Relaxed structures from a DFT study of these cases:
- an O vacancy with added H near the interface of amorphous Al2O3 on amorphous SiO2
- an O vacancy near the interface of amorphous Al2O3 on amorphous SiO2

They can include metastable forms and reference structures, such as a clean host or a free molecule. Learned potentials proposed many of the starting structures, and made any amorphous part.

A periodic cell (Al52HO147Si35, charge -1), relaxed in r2SCAN:
235
Lattice="11 0 0 0 11 0 0 0 24.3453" pbc="T T T"
Al 5.313 1.103 0.078
Al 2.448 3.007 0.091
O 3.99 8.802 0.066
Si 7.051 7.478 0.197
O 0.95 2.092 0.295
O 4.016 2.239 0.41
O 3.031 6.176 0.389
Si 8.859 5.274 0.475
O 2.414 10.543 0.608
Al 5.976 4.887 0.653
Al 0.86 0.383 0.77
Al 10.464 2.954 0.879
O 7.996 8.483 1.126
O 9.413 1.649 1.204
O 7.64 4.442 1.205
O 6.101 6.62 1.25
Al 9.763 7.9 1.252
O 1.801 8.163 1.564
Al 4.002 9.931 1.638
O 5.124 0.366 1.704
O 9.472 6.186 1.709
O 2.56 3.651 1.765
Al 2.433 6.534 1.976
Al 4.114 2.951 2.128
O 5.41 4.066 2.058
O 5.337 8.84 2.273
O 10.876 3.709 2.428
Al 7.039 9.299 2.512
O 0.582 10.98 2.488
Al 8.495 1.37 2.607
O 10.393 8.668 2.639
Al 1.228 9.304 2.827
O 7.465 10.94 2.809
O 1.208 5.694 2.955
Al 5.553 7.078 3.008
Al 7.086 4.201 3.062
Al 10.288 5.316 3.059
O 2.994 9.979 3.119
O 7.087 2.356 3.183
Al 1.501 3.826 3.186
Al 5.861 0.994 3.26
O 3.737 6.685 3.262
O 4.371 2.06 3.634
O 8.738 4.504 3.757
O 7.075 8.077 3.751
Al 0.34 0.947 3.929
O 6.221 5.592 3.942
O 9.634 1.466 3.971
O 1.585 2.143 3.962
O 2.783 4.176 4.389
O 10.11 6.448 4.408
Al 10.261 8.207 4.442
O 1.038 8.604 4.425
O 5.45 10.799 4.582
Al 3.718 10.298 4.658
Al 3.071 5.856 4.77
Al 3.119 2.446 4.981
Al 9.415 2.518 5.386
Al 9.123 5.287 5.447
Al 7.589 8.143 5.439
O 0.366 10.966 5.445
O 10.789 3.594 5.492
O 3.026 0.631 5.595
O 3.373 8.864 5.635
Al 6.14 5.891 5.777
O 4.368 5.648 5.889
O 7.879 6.447 5.902
O 8.345 3.704 6.117
O 2.041 6.599 6.125
Al 1.558 8.34 6.072
Al 6.213 0.102 6.157
O 5.921 7.713 6.151
Al 9.716 10.478 6.206
O 7.779 10.009 6.322
O 6.467 1.718 6.456
Al 1.68 0.198 6.627
O 9.48 1.249 6.613
O 3.444 3.014 6.7
O 10.163 5.651 6.939
Al 4.554 8.52 6.863
O 6.091 4.562 7.073
Al 7.091 3.139 7.169
Al 10.864 4.08 7.168
O 5.429 10.021 7.231
Al 4.351 4.502 7.314
H 7.616 10.001 7.308
Al 10.408 7.348 7.379
O 1.769 9.639 7.47
O 1.259 1.488 7.716
O 1.472 4.282 7.789
Al 1.981 5.951 7.802
O 10.064 10.45 8.02
Al 10.498 1.269 8.252
Al 2.462 2.839 8.275
O 10.063 3.028 8.387
O 3.614 5.81 8.408
O 9.03 7.947 8.471
O 0.749 6.981 8.568
O 4.013 8.641 8.578
O 8.294 5.29 8.86
O 7.262 2.929 8.966
O 4.241 3.525 9
Al 5.716 9.465 8.953
Al 2.471 9.345 9.083
Al 9.031 9.578 9.148
O 7.39 10.259 9.097
Al 7.879 6.856 9.292
Al 8.864 3.803 9.446
O 6.34 7.815 9.533
O 5.134 10.985 9.715
Al 5.814 3.535 9.846
O 1.942 2.7 9.983
O 2.521 10.819 10.034
O 10.898 0.922 10.116
Al 3.77 5.287 10.21
O 1.875 5.398 10.344
Al 0.841 6.828 10.33
Al 6.722 0.581 10.421
O 1.99 8.212 10.444
O 5.641 5.168 10.463
O 8.355 1.129 10.791
Al 1.632 1.186 10.813
O 9.562 9.772 10.766
O 9.836 3.995 10.911
Si 9.708 0.323 11.127
O 5.917 2.307 11.146
O 7.909 6.762 11.08
O 4.124 6.855 11.139
Al 4.111 10.77 11.145
Al 5.996 6.884 11.171
O 10.463 7.171 11.253
Al 1.587 3.886 11.362
Si 3.06 7.942 11.71
O 3.394 4.049 11.78
O 5.949 10.827 11.905
O 3.788 9.298 11.998
O 3.191 0.954 12.091
Si 9.146 7.002 12.137
O 0.981 2.257 12.216
O 7.629 3.887 12.198
Si 9.212 4.19 12.389
Si 6.479 2.872 12.612
O 10.179 0.537 12.66
O 0.975 4.837 12.729
O 2.145 7.271 12.847
O 6.138 7.672 12.76
O 9.289 5.657 13.031
O 8.698 8.159 13.178
Si 10.795 1.904 13.297
O 9.747 3.097 13.429
O 5.39 3.76 13.418
Si 3.782 3.93 13.367
Si 6.205 0.155 13.47
O 6.966 1.602 13.498
Si 1.737 5.895 13.643
Si 3.336 1.022 13.722
Si 7.185 8.324 13.789
O 3.187 2.591 14.092
O 3.156 5.21 14.148
O 7 9.931 14.11
O 4.763 0.408 14.163
O 2.224 0.115 14.461
O 0.187 1.619 14.826
O 0.767 6.377 14.825
O 7.089 7.653 15.264
Si 1.135 0.561 15.575
O 0.301 10.326 16.149
Si 0.028 6.483 16.234
O 9.825 5.413 16.442
O 10.392 7.956 16.465
O 1.904 1.29 16.772
Si 6.881 7.78 16.853
O 5.418 7.186 17.229
Si 10.716 9.318 17.264
O 7.085 9.364 17.308
O 1.142 6.219 17.36
O 8.186 1.147 17.592
O 7.831 6.699 17.595
O 1.608 3.661 17.777
Si 8.877 5.488 17.764
O 3.175 8.151 17.847
O 8.231 3.98 17.933
O 9.447 9.934 18.028
Si 1.852 2.119 18.135
Si 7.965 10.547 18.064
Si 1.854 5.16 18.326
O 3.433 5.545 18.272
Si 4.221 6.979 18.267
O 0.75 9.029 18.456
Si 8.049 2.49 18.571
O 3.269 1.955 18.904
Si 2.263 8.915 18.932
O 9.784 6.006 19.009
O 0.736 1.457 19.138
O 2.868 10.384 19.122
O 6.552 2.273 19.187
O 7.277 10.745 19.532
O 9.088 2.409 19.839
O 1.145 5.226 19.791
O 4.714 7.17 19.812
Si 3.364 0.685 19.913
Si 6.383 0.967 20.154
O 4.873 0.478 20.326
Si 10.679 5.705 20.33
O 2.341 8.054 20.299
Si 0.777 1.282 20.77
Si 3.705 7.56 21.035
O 9.724 4.662 21.112
O 2.332 0.96 21.156
Si 9.681 3.079 21.211
O 10.778 0.175 21.364
O 0.24 2.658 21.406
O 10.936 6.828 21.429
O 6.796 1.404 21.615
O 4.358 8.841 21.779
O 3.456 6.371 22.07
O 9.848 8.976 22.168
O 8.829 2.658 22.508
Si 10.96 7.885 22.634
Si 10.025 10.496 22.645
O 1.46 8.446 22.849
Si 7.763 1.5 22.887
O 8.567 0.103 22.963
O 2.56 4.137 23.173
Si 4.993 9.232 23.191
O 5.221 10.788 23.325
Si 3.52 5.415 23.383
O 6.332 8.329 23.417
O 5.074 4.955 23.57
O 7.987 6.314 23.884
O 10.875 10.514 24.012
O 10.48 7.441 24.111
O 6.848 1.856 24.158
O 9.971 4.318 24.251
Al 2.209 8.868 24.311

A periodic cell (Al52HO147Si35, charge -1), relaxed in r2SCAN:
235
Lattice="11 0 0 0 11 0 0 0 24.3453" pbc="T T T"
Al 5.349 1.088 0.078
Al 2.462 2.964 0.057
O 3.984 8.816 0.051
Si 7.052 7.468 0.198
O 0.947 2.062 0.255
O 4.038 2.215 0.355
O 3.064 6.14 0.385
Si 8.864 5.275 0.474
Al 5.976 4.868 0.645
O 2.407 10.547 0.637
Al 0.841 0.369 0.791
Al 10.468 2.919 0.844
O 8.008 8.474 1.117
O 9.432 1.612 1.206
O 7.65 4.441 1.208
O 6.105 6.601 1.244
Al 9.779 7.903 1.219
O 1.833 8.156 1.56
O 5.115 0.401 1.726
O 9.49 6.19 1.712
Al 4.01 9.942 1.65
O 2.573 3.557 1.751
O 5.415 4.021 2.034
Al 2.456 6.526 1.951
Al 4.141 2.875 2.098
O 5.345 8.843 2.224
O 10.892 3.639 2.411
Al 7.038 9.295 2.509
O 0.592 10.972 2.517
Al 8.492 1.362 2.606
O 10.441 8.637 2.608
Al 1.275 9.298 2.833
O 7.463 10.938 2.792
O 1.21 5.644 2.874
Al 10.316 5.237 2.979
Al 5.567 7.078 3.002
Al 7.084 4.205 3.06
O 7.105 2.364 3.203
Al 1.532 3.781 3.158
O 3.742 6.679 3.246
O 3.022 9.963 3.151
Al 5.869 0.984 3.314
O 4.366 2.05 3.652
O 8.759 4.605 3.727
O 7.041 8.053 3.725
O 6.198 5.565 3.929
Al 0.318 0.93 3.957
O 9.62 1.476 3.983
O 1.545 2.15 4.023
O 2.786 4.172 4.375
Al 10.229 8.29 4.417
O 1.034 8.602 4.432
O 10.39 6.353 4.467
O 5.463 10.783 4.612
Al 3.745 10.288 4.709
Al 3.126 5.841 4.755
H 0.259 6.262 4.906
Al 3.119 2.429 4.997
Al 9.377 2.501 5.407
Al 7.665 8.198 5.398
O 10.679 3.68 5.504
Al 9.121 5.192 5.482
O 0.271 10.947 5.469
O 2.97 0.611 5.597
O 3.394 8.831 5.674
Al 6.18 5.904 5.766
O 7.938 6.442 5.792
O 4.381 5.691 5.903
O 1.968 6.549 6.041
O 7.892 9.984 6.003
O 8.257 3.676 6.061
Al 1.573 8.351 6.085
O 5.983 7.694 6.154
Al 6.414 10.98 6.166
Al 9.597 10.541 6.282
O 6.503 1.637 6.45
Al 1.616 0.199 6.631
O 9.466 1.306 6.668
O 3.443 3.024 6.7
O 10.153 5.675 6.949
Al 4.622 8.505 6.883
O 6.083 4.547 7.049
Al 7.04 3.088 7.159
Al 10.843 4.097 7.21
O 5.518 9.983 7.237
Al 4.348 4.524 7.314
Al 10.377 7.389 7.402
O 1.744 9.646 7.471
O 1.228 1.511 7.712
O 1.465 4.283 7.773
Al 1.958 5.956 7.772
O 10.03 10.49 8.053
Al 10.481 1.3 8.3
Al 2.46 2.845 8.28
O 10.036 3.066 8.413
O 3.588 5.838 8.384
O 9.009 7.982 8.486
O 0.738 6.982 8.556
O 4.014 8.678 8.576
O 8.263 5.326 8.83
O 7.229 2.949 8.967
O 4.218 3.557 9.001
Al 5.733 9.524 8.964
Al 2.472 9.368 9.08
Al 8.958 9.626 9.15
Al 7.857 6.888 9.294
O 7.351 10.316 9.255
Al 8.812 3.842 9.448
O 6.324 7.839 9.539
O 5.093 0.037 9.723
Al 5.787 3.547 9.863
O 1.928 2.712 9.984
O 2.484 10.837 10.039
O 10.869 0.966 10.137
Al 3.753 5.314 10.2
O 1.864 5.409 10.335
Al 0.83 6.843 10.323
O 1.979 8.224 10.43
Al 6.706 0.595 10.462
O 5.62 5.189 10.455
Al 1.609 1.204 10.826
O 9.558 9.803 10.759
O 8.333 1.174 10.869
O 9.766 4.032 10.917
O 7.894 6.769 11.081
O 4.107 6.875 11.135
Al 4.085 10.793 11.148
Si 9.684 0.346 11.151
O 5.897 2.34 11.175
Al 5.98 6.909 11.168
O 10.45 7.184 11.243
Al 1.582 3.904 11.365
Si 3.041 7.962 11.703
O 3.379 4.065 11.791
O 5.899 10.856 11.931
O 3.76 9.319 11.999
O 3.158 0.971 12.099
Si 9.133 7.024 12.134
O 0.963 2.29 12.22
O 7.588 3.93 12.263
Si 9.176 4.218 12.407
Si 6.449 2.894 12.647
O 10.191 0.549 12.678
O 0.953 4.863 12.718
O 2.126 7.289 12.839
O 6.12 7.687 12.763
O 9.28 5.689 13.042
O 8.679 8.189 13.166
Si 10.781 1.931 13.306
O 9.729 3.119 13.432
Si 3.749 3.942 13.382
Si 6.165 0.172 13.494
O 6.927 1.618 13.532
O 5.353 3.77 13.456
Si 1.714 5.917 13.636
Si 3.3 1.033 13.731
Si 7.169 8.342 13.786
O 3.144 2.603 14.102
O 6.965 9.944 14.123
O 4.722 0.422 14.191
O 3.122 5.225 14.158
O 2.182 0.119 14.455
O 0.175 1.657 14.84
O 0.745 6.404 14.818
O 7.094 7.662 15.262
Si 1.103 0.571 15.574
O 0.249 10.345 16.145
Si 0.022 6.486 16.234
O 9.821 5.414 16.438
O 10.391 7.956 16.491
O 1.894 1.266 16.78
Si 6.883 7.777 16.85
O 5.419 7.178 17.221
O 1.143 6.2 17.35
Si 10.71 9.328 17.275
O 7.085 9.358 17.319
O 8.191 1.137 17.603
O 7.83 6.693 17.596
O 1.603 3.639 17.783
Si 8.875 5.482 17.76
O 3.172 8.134 17.84
O 8.236 3.972 17.93
Si 1.851 2.097 18.14
O 9.444 9.921 18.063
Si 7.963 10.539 18.078
Si 1.857 5.144 18.316
O 3.436 5.528 18.261
Si 4.222 6.964 18.257
O 0.769 9.06 18.45
Si 8.057 2.485 18.574
O 3.27 1.943 18.908
Si 2.279 8.913 18.928
O 9.783 5.99 19.01
O 0.744 1.423 19.148
O 2.915 10.367 19.128
O 6.562 2.275 19.196
O 7.273 10.742 19.545
O 9.098 2.407 19.844
O 1.151 5.215 19.784
O 4.714 7.156 19.803
Si 3.38 0.678 19.92
Si 6.394 0.973 20.167
Si 10.687 5.693 20.323
O 2.347 8.051 20.296
O 4.883 0.499 20.36
Si 0.791 1.265 20.78
Si 3.712 7.553 21.029
O 9.741 4.655 21.124
O 2.345 0.941 21.164
Si 9.703 3.071 21.212
O 10.799 0.171 21.408
O 0.264 2.654 21.396
O 10.953 6.826 21.41
O 6.826 1.416 21.623
O 4.369 8.835 21.77
O 3.464 6.364 22.066
O 9.854 8.959 22.174
O 8.876 2.633 22.524
Si 10.974 7.87 22.623
Si 10.033 10.474 22.667
O 1.466 8.448 22.847
Si 7.79 1.49 22.896
O 8.575 0.083 22.977
O 2.569 4.121 23.16
Si 5.003 9.22 23.184
O 5.269 10.77 23.332
Si 3.538 5.393 23.367
O 6.33 8.301 23.411
O 5.094 4.934 23.548
O 7.999 6.312 23.883
O 10.498 7.4 24.094
O 10.865 10.461 24.051
O 6.882 1.849 24.171
O 9.979 4.315 24.264
Al 2.211 8.884 24.307

A periodic cell (Al52HO147Si35, charge -1), relaxed in r2SCAN:
235
Lattice="11 0 0 0 11 0 0 0 24.3453" pbc="T T T"
Al 5.335 1.064 0.083
Al 2.462 2.96 0.074
O 3.989 8.793 0.07
Si 7.054 7.449 0.19
O 0.954 2.054 0.271
O 4.042 2.212 0.378
O 3.051 6.143 0.375
Si 8.85 5.241 0.453
Al 5.961 4.86 0.644
O 2.413 10.533 0.632
Al 0.85 0.356 0.788
Al 10.472 2.915 0.854
O 8.004 8.449 1.122
O 9.435 1.607 1.213
O 7.63 4.409 1.18
O 6.104 6.59 1.242
Al 9.772 7.871 1.247
O 1.824 8.149 1.568
O 5.11 0.357 1.72
O 9.465 6.152 1.688
Al 4.001 9.909 1.663
O 2.574 3.569 1.761
Al 2.459 6.519 1.953
Al 4.135 2.886 2.112
O 5.407 4.035 2.053
O 5.348 8.817 2.262
O 10.902 3.663 2.399
Al 7.05 9.257 2.52
O 0.58 10.949 2.51
Al 8.484 1.335 2.599
O 10.42 8.606 2.645
Al 1.238 9.271 2.848
O 7.466 10.902 2.792
O 1.236 5.655 2.903
Al 7.087 4.157 3.038
Al 10.314 5.264 2.99
Al 5.562 7.062 3
O 7.075 2.318 3.177
Al 1.521 3.793 3.167
O 3.007 9.948 3.155
Al 5.853 0.951 3.292
O 3.748 6.66 3.251
O 4.355 2.031 3.646
O 8.751 4.44 3.709
O 7.068 8.017 3.752
Al 0.311 0.914 3.943
O 6.251 5.563 3.93
O 9.609 1.448 3.985
O 1.531 2.139 4.015
O 2.772 4.156 4.395
O 10.183 6.331 4.378
Al 10.266 8.09 4.454
O 1.037 8.591 4.452
O 5.455 10.776 4.613
Al 3.735 10.281 4.705
Al 3.039 5.849 4.754
Al 3.108 2.417 4.99
Al 9.375 2.532 5.364
Al 9.264 5.151 5.386
Al 7.739 8.262 5.396
O 10.693 3.704 5.476
O 0.255 10.946 5.47
O 2.956 0.604 5.593
Al 6.097 5.859 5.718
O 3.429 8.832 5.681
O 4.34 5.678 5.873
O 7.929 10.061 5.947
O 7.922 6.261 6.005
O 8.296 3.693 6.092
O 2.021 6.585 6.115
Al 1.588 8.345 6.094
Al 6.416 10.995 6.145
O 6.046 7.659 6.154
Al 9.608 10.626 6.293
O 6.488 1.643 6.461
Al 1.603 0.204 6.633
O 9.486 1.375 6.671
O 3.454 2.999 6.702
O 10.178 5.695 6.949
Al 4.665 8.49 6.873
O 6.054 4.525 6.996
H 8.027 6.043 6.98
Al 7.043 3.094 7.13
Al 10.898 4.13 7.175
O 5.59 9.953 7.23
Al 4.331 4.514 7.3
Al 10.443 7.416 7.379
O 1.766 9.664 7.478
O 1.227 1.535 7.704
O 1.512 4.299 7.766
Al 1.99 5.981 7.808
O 10.039 10.553 8.05
Al 10.483 1.371 8.303
Al 2.474 2.842 8.274
O 10.061 3.151 8.405
O 3.633 5.852 8.392
O 9.037 8.028 8.471
O 0.744 6.979 8.588
O 4.045 8.695 8.569
O 8.182 5.463 8.655
O 7.251 3.034 8.945
O 4.236 3.564 9.003
Al 5.749 9.547 8.969
Al 2.499 9.377 9.075
Al 8.988 9.671 9.14
Al 8.791 3.986 9.333
Al 7.881 6.987 9.332
O 7.371 10.337 9.268
O 6.341 7.883 9.587
O 5.108 0.051 9.734
Al 5.798 3.553 9.868
O 1.954 2.719 9.977
O 2.497 10.843 10.043
O 10.87 1.011 10.133
Al 3.786 5.329 10.194
O 1.9 5.418 10.33
Al 0.855 6.852 10.346
O 2.01 8.231 10.431
Al 6.72 0.593 10.493
O 5.649 5.197 10.461
O 9.598 9.821 10.747
Al 1.619 1.214 10.82
O 8.338 1.172 10.908
O 9.632 4.166 10.853
O 7.929 6.758 11.088
O 4.129 6.879 11.148
Si 9.703 0.362 11.153
O 5.926 2.352 11.182
Al 5.995 6.909 11.187
Al 4.092 10.8 11.157
O 10.476 7.211 11.266
Al 1.631 3.912 11.36
Si 3.062 7.968 11.711
O 3.405 4.067 11.804
O 5.896 10.862 11.949
O 3.777 9.325 12.012
O 3.162 0.976 12.106
O 0.982 2.316 12.2
Si 9.161 7.042 12.154
O 7.546 3.982 12.351
Si 9.134 4.259 12.384
O 10.239 0.552 12.671
Si 6.442 2.896 12.677
O 0.961 4.879 12.688
O 2.139 7.293 12.84
O 6.142 7.68 12.777
O 9.296 5.708 13.06
O 8.69 8.215 13.168
Si 10.8 1.954 13.283
O 9.733 3.129 13.344
Si 3.737 3.935 13.404
Si 6.156 0.175 13.515
O 6.928 1.614 13.549
O 5.331 3.736 13.501
Si 1.709 5.922 13.631
Si 3.286 1.033 13.74
Si 7.181 8.346 13.802
O 3.11 2.6 14.112
O 6.955 9.943 14.14
O 4.711 0.43 14.205
O 3.106 5.222 14.169
O 2.159 0.122 14.453
O 0.177 1.702 14.824
O 0.729 6.403 14.805
O 7.115 7.66 15.272
Si 1.077 0.592 15.566
O 0.2 10.378 16.127
Si 0.012 6.495 16.227
O 9.81 5.425 16.441
O 10.385 7.97 16.469
O 1.872 1.268 16.779
Si 6.882 7.779 16.859
O 5.415 7.183 17.217
O 1.136 6.213 17.34
Si 10.697 9.341 17.258
O 7.076 9.363 17.321
O 8.184 1.139 17.604
O 7.822 6.696 17.612
O 1.605 3.652 17.762
Si 8.873 5.488 17.77
O 3.176 8.151 17.836
O 8.239 3.975 17.942
Si 1.844 2.111 18.133
O 9.435 9.919 18.064
Si 7.957 10.542 18.081
Si 1.849 5.154 18.306
O 3.427 5.542 18.253
Si 4.217 6.975 18.254
O 0.769 9.07 18.419
Si 8.053 2.485 18.58
O 3.267 1.949 18.892
Si 2.27 8.92 18.921
O 9.786 6.006 19.012
O 2.888 10.378 19.137
O 0.737 1.456 19.15
O 6.557 2.277 19.201
O 7.269 10.745 19.547
O 9.092 2.395 19.848
O 1.143 5.212 19.774
O 4.704 7.161 19.802
Si 3.369 0.69 19.914
Si 6.385 0.972 20.168
O 4.874 0.493 20.342
Si 10.683 5.692 20.327
O 2.332 8.047 20.284
Si 0.785 1.28 20.781
Si 3.692 7.544 21.027
O 9.723 4.652 21.109
O 2.343 0.97 21.16
Si 9.683 3.069 21.218
O 10.804 0.163 21.384
O 0.242 2.653 21.417
O 10.956 6.805 21.431
O 6.8 1.403 21.631
O 4.348 8.816 21.784
O 3.445 6.342 22.05
O 9.866 8.954 22.162
O 8.838 2.64 22.518
Si 10.976 7.865 22.634
Si 10.041 10.472 22.65
Si 7.777 1.477 22.896
O 1.474 8.431 22.851
O 8.582 0.081 22.955
O 2.561 4.106 23.167
Si 4.993 9.205 23.192
O 5.244 10.758 23.324
Si 3.523 5.385 23.363
O 6.328 8.295 23.413
O 5.078 4.928 23.548
O 7.989 6.29 23.866
O 10.876 10.471 24.029
O 10.494 7.416 24.108
O 6.875 1.813 24.181
O 9.97 4.287 24.242
Al 2.211 8.868 24.315

A periodic cell (Al52HO147Si35, charge +3), relaxed in HSE06:
235
Lattice="11 0 0 0 11 0 0 0 24.3453" pbc="T T T"
Al 5.387 1.002 0.138
Al 2.451 8.093 0.094
Al 2.555 2.927 0.151
O 2.973 6.251 0.185
Si 7.18 7.45 0.332
O 4.153 8.733 0.342
Si 8.983 5.173 0.445
O 1.135 1.981 0.516
Al 6.072 4.85 0.51
O 4.074 2.133 0.596
Al 0.768 0.258 0.891
Al 10.61 2.858 0.923
O 2.178 10.144 0.977
O 7.7 4.35 1.094
Al 9.954 7.694 1.102
O 9.597 1.522 1.242
O 6.12 6.546 1.234
O 8.212 8.277 1.336
Al 3.817 9.992 1.618
O 5.153 0.121 1.73
O 9.644 6.021 1.725
O 2.7 3.872 1.788
O 2.011 7.774 1.783
O 5.485 4.056 1.958
Al 2.544 6.106 1.984
Al 4.195 2.969 2.218
O 10.742 8.508 2.373
Al 8.504 1.24 2.513
O 0.068 3.659 2.453
Al 1.462 9.254 2.699
O 0.6 10.912 2.678
O 7.498 10.819 2.781
Al 7.105 4.02 2.866
Al 7.58 9.082 2.89
Al 5.575 6.658 3.013
O 7.07 2.212 3.135
Al 10.325 5.13 3.156
O 3.836 6.362 3.217
Al 5.89 0.759 3.27
Al 1.635 3.743 3.292
O 1.374 5.579 3.33
O 6.14 8.251 3.275
O 3.219 9.682 3.257
O 8.768 4.211 3.52
O 4.391 1.899 3.613
O 9.583 1.548 3.914
O 6.353 5.333 3.941
Al 0.244 0.975 3.985
Al 10.388 8.074 4.019
O 1.552 2.129 4.12
O 8.84 8.878 4.141
O 3.037 4.01 4.43
O 10.02 6.417 4.389
O 0.956 8.687 4.577
Al 3.004 5.748 4.731
O 5.528 10.689 4.693
Al 9.05 2.998 4.837
Al 3.912 9.977 4.84
Al 3.173 2.192 4.987
H 8.555 9.467 4.951
O 10.41 3.986 5.41
O 0.038 0.207 5.601
O 2.92 0.305 5.587
Al 9.067 5.572 5.631
O 7.819 4.151 5.831
Al 6.364 5.344 5.782
O 3.634 8.477 5.809
O 4.489 5.814 5.905
O 7.654 6.694 5.857
Al 1.874 8.255 6.006
O 8.174 10.248 5.996
O 1.908 6.509 6.197
Al 6.497 10.794 6.196
O 8.775 1.99 6.308
Al 9.425 0.383 6.361
Al 1.495 0.071 6.603
O 3.335 2.85 6.653
O 6.236 1.373 6.754
Al 7.236 2.762 6.972
Al 7.283 7.946 7.027
O 6.047 9.26 7.042
Al 10.682 4.066 7.131
O 5.831 4.087 7.172
Al 4.114 4.418 7.165
O 9.87 5.646 7.216
Al 4.373 7.378 7.271
O 1.542 9.438 7.39
O 1.354 4.202 7.593
O 1.256 1.38 7.74
O 6.069 6.851 7.776
Al 1.682 5.882 8.025
O 9.825 0.084 8.073
Al 2.353 2.779 8.213
O 3.496 5.992 8.186
O 8.678 8.201 8.167
O 10.036 3.064 8.465
O 3.898 8.702 8.475
Al 9.591 6.706 8.684
O 0.379 6.92 8.725
Al 10.78 1.466 8.754
O 7.405 3.02 8.758
Al 5.574 9.548 8.813
O 3.889 3.62 8.889
Al 8.824 9.847 8.97
O 7.209 10.464 9.018
Al 2.347 9.296 9.061
Al 5.721 3.528 9.166
O 8.277 5.571 9.198
O 4.964 0.084 9.504
Al 6.684 6.454 9.53
Al 8.766 3.842 9.582
O 1.655 2.612 9.885
O 5.552 5.128 9.888
O 1.815 5.347 9.895
O 6.048 8.196 9.883
Al 3.715 5.206 10.105
O 2.398 10.748 10.053
Al 6.632 0.692 10.222
O 10.931 0.855 10.389
Al 0.657 6.676 10.541
O 1.859 8.093 10.461
O 9.432 9.806 10.601
O 8.31 1.163 10.74
O 5.844 2.428 10.664
O 9.881 7.078 10.725
O 10.155 4.096 10.85
Al 1.645 1.183 10.974
Al 4.09 10.797 11.004
Al 1.298 3.954 11.12
Si 9.581 0.287 11.197
O 4.055 6.714 11.242
O 7.234 6.766 11.302
O 7.806 3.834 11.526
O 3.145 4.067 11.536
Al 5.651 7.819 11.563
Si 3.006 7.913 11.641
O 4.047 9.122 11.578
O 5.869 10.985 11.743
Si 8.717 7.031 11.942
O 3.136 0.879 12.071
Si 6.427 3.087 12.07
O 0.949 5.61 12.12
Si 9.259 4.243 12.234
O 0.934 2.41 12.28
O 10.051 0.586 12.718
O 5.384 4.12 12.767
O 9.127 5.716 12.81
O 2.236 7.647 13.016
O 8.601 8.259 12.978
O 6.806 1.933 13.129
Si 3.77 4.054 13.05
O 5.974 8.252 13.171
Si 6.255 0.401 13.286
Si 10.717 1.951 13.326
O 9.685 3.195 13.345
Si 1.691 6.176 13.498
Si 3.42 1.108 13.705
O 2.994 5.251 13.825
O 3.455 2.709 13.884
Si 7.311 8.725 13.906
O 7.303 10.378 13.931
O 4.84 0.448 14.064
O 2.275 0.331 14.491
O 0.619 6.328 14.648
O 0.142 1.684 14.832
O 7.394 8.09 15.364
Si 1.143 0.672 15.616
O 0.401 10.361 16.118
Si 0.022 6.536 16.154
O 9.822 5.486 16.416
O 10.453 8.03 16.381
O 1.853 1.405 16.82
Si 7.006 7.987 16.937
O 1.247 6.282 17.146
O 5.518 7.39 17.165
Si 10.8 9.359 17.242
O 7.144 9.527 17.48
O 7.898 6.82 17.608
O 8.258 1.265 17.658
O 1.775 3.787 17.676
Si 8.893 5.562 17.759
O 8.218 4.078 17.941
O 3.305 8.355 17.899
O 9.56 10.038 17.999
O 3.538 5.73 18.134
Si 1.926 2.274 18.162
Si 1.978 5.297 18.181
Si 4.335 7.148 18.219
Si 8.095 10.682 18.162
O 0.816 8.976 18.421
Si 8.076 2.603 18.625
O 3.362 2.052 18.868
O 9.84 6.018 18.988
Si 2.312 9.03 18.971
O 0.808 1.758 19.238
O 2.709 10.558 19.184
O 6.601 2.353 19.276
O 1.27 5.365 19.643
O 7.467 10.884 19.658
O 4.817 7.232 19.785
Si 3.415 0.804 19.901
O 9.134 2.558 19.873
O 4.926 0.424 20.191
Si 6.417 1.015 20.187
Si 10.815 5.773 20.25
O 2.483 8.198 20.353
Si 0.868 1.357 20.824
Si 3.791 7.514 21.008
O 2.459 1.188 21.183
O 9.99 4.726 21.157
O 0.053 0.038 21.271
Si 9.685 3.171 21.273
O 0.093 6.961 21.273
O 6.633 1.402 21.721
O 0.121 2.516 21.665
O 3.418 6.202 21.881
O 4.491 8.543 22.041
O 9.947 8.972 22.259
O 8.61 2.901 22.464
Si 10.166 10.536 22.544
Si 0.081 7.859 22.587
O 8.749 0.29 22.703
Si 7.773 1.56 22.831
O 1.568 8.342 23.01
O 2.603 4.023 23.216
Si 3.525 5.329 23.221
Si 5.076 9.175 23.36
O 5.038 10.749 23.382
O 5.066 4.933 23.516
O 6.518 8.486 23.689
O 8.063 6.278 23.957
O 10.566 7.16 23.971
O 10.882 10.591 23.974
O 6.952 1.686 24.237
O 10.087 4.181 24.28
